{"formula": "CuN3C3H4Cl", "sg": "P-1", "case": "neutral copper on the carbon site (Cu_C) (site 1 of 3), 24-atom cell, from the pure elements", "xc": "r2SCAN+D3(BJ)", "formation energy [eV]": 2.96}
{"formula": "Cs2GeSe3", "sg": "C2/m", "case": "substitutional antimony impurity at the selenium site (Sb_Se) (site 1 of 3), 1 in 18", "xc": "BEEF-vdW", "net spin moment of the cell [μB]": 1, "largest spin moment on one atom [μB]": 0.286}
{"formula": "FeSi2", "sg": "P4/mmm", "xc": "optB86b-vdW", "remark": "doubtful: it includes the strain energy of another functional's geometry", "formation energy [eV per atom]": -0.40, "observed": "formation enthalpy = -77.8 kJ/mol (tetragonal)"}
{"formula": "Ti2Co3Ir", "sg": "Pmn21", "xc": "DFT-PBEsol", "density [g/cm³]": 10.48, "mean distance to the nearest neighbour [Å]": 2.466, "lattice constant a [Å]": 3.716, "lattice constant b [Å]": 5.129, "lattice constant c [Å]": 7.730, "mean distance from Ir to its 12 nearest neighbours [Å]": 2.602}
{"formula": "Hf4InGaC2", "sg": "C2/m", "xc": "PET-OMat-S (machine-learned potential)", "transverse speed of sound in a polycrystal [km/s]": 2.846, "elastic Debye temperature [K]": 363.7}
{"formula": "Mg2STe", "sg": "R3m", "case": "neutral Mg vacancy (next to 1 S and 3 Te), 64-atom cell", "xc": "GW (G0W0@r2SCAN)", "calculated widest gap near the Fermi level [eV]": 1.466, "calculated gap between filled and empty levels [eV]": 1.148}
{"formula": "Pt5Ag6", "sg": "Cm", "xc": "r2SCAN+SOC", "density of states within about 0.4 eV of the Fermi level [states/eV per atom]": 0.514}
{"formula": "ordered In0.25Ga0.25Al0.5Sb", "sg": "I-4", "case": "substitutional cadmium impurity at the indium site (Cd_In), 1 in 5", "xc": "DFT-r2SCAN", "remark": "doubtful", "substitution energy [eV]": 0.66}
{"formula": "LaPt3Sb(100) surface", "sg": "I4mm", "case": "12.5 Å film", "xc": "DFT-HSE06", "work function [eV]": 3.85}
{"formula": "B2 TiZn", "sg": "Pm-3m", "case": "neutral zinc vacancy defect (v_Zn), 32-atom cell, Zn-rich", "xc": "SevenNet-0 (machine-learned potential)", "formation energy [eV]": 1.50}
{"formula": "Ca2Ir2In", "case": "(100) film, about 10 Å thick (on the ordered crystal's own axes)", "xc": "DFT-HSE06", "calculated band gap [eV]": 0.00}
{"formula": "Rh5Sn", "sg": "Cmmm", "case": "(010) surface, 17.4 Å film", "xc": "DFT-r2SCAN", "mean distance to the nearest neighbour [Å]": 2.694, "distance between the film's outermost nuclei [Å]": 15.39, "shortest distance between two atoms [Å]": 2.662}
{"formula": "V2Fe5Pt", "sg": "C222", "xc": "MACE-MPA-0 (machine-learned potential)", "volume [Å³ per atom]": 12.5}
{"formula": "NaPt3O4", "sg": "Pm-3n", "case": "Pd substituting for Pt, 1 in 12", "xc": "DFT-PBEsol", "substitution energy [eV]": -0.08}
{"formula": "MgCo6Zn6", "sg": "Immm", "case": "neutral Co-on-Zn antisite (site 2 of 3), 26-atom cell, from the pure elements", "xc": "DFT-HSE06", "remark": "doubtful: it includes the strain energy of another functional's geometry", "formation energy [eV]": 0.45}
{"formula": "WPt", "sg": "Amm2", "case": "neutral tungsten vacancy defect (v_W) (next to 8 Pt and 4 W), 36-atom cell, Pt-rich", "xc": "DFT-HSE06", "remark": "doubtful: it includes the strain energy of another functional's geometry", "formation energy [eV]": 2.97}